First-principles data

PBE+D3(BJ) run on As₂SeTe₂ (R3̄m) finished: computed band gap = 0.2 eV; vs lab value: As2SeTe2 (amorphous): optical gap 0.83 eV (298 K, glass; edge at 15% transmission, 0.178 cm thick (absorption about 8 cm-1), optical transmission)
LDA run on VZr₂HfN₄ (Pmm2), ferromagnetic order finished: N(E) within ~0.4 eV of EF = 0.504 states/eV per atom, spin polarization near the Fermi level = 13.33 %, maximum local spin moment = 0.622 μ_B
PBE run on AlGa₃P₃As (Cm), (010) plane strained biaxially by +3%, remaining dimensions unchanged finished: hole conductivity effective mass (directional harmonic mean) = 0.145 m_e, E_strain = 21.20 meV/atom, avg. in-plane stress (+ = tension) = 4.854 GPa
r²SCAN run on WMoReS6, sheet, -1.2% uniaxial strain in its plane, at right angles to a shortest lattice vector finished: lateral strain ε_lat (in-plane) = 0.502 %
PBEsol run on ZrNF (F-43m) finished: static dielectric constant ε0 = 35
r²SCAN run on NbHfO₄ (I4₁/amd) (remark: doubtful: it includes the strain energy of another functional's geometry) finished: E_f = -3.2 eV per atom
PBEsol run on ZnCdSe₂ (P3m1), applied [11̄00]–[0001] shear of +3% (remark: doubtful: the differences between the cells may be largely numerical noise or rounding) finished: CBM effective mass = 0.07 m_e
PET-OMat-S (machine-learned potential) run on orthorhombic MgSiN2 (Pna21), +2% uniaxial strain along [100], other dimensions held finished: E_strain = 4.043 meV/atom, σ (uniaxial, tension positive) = 5.978 GPa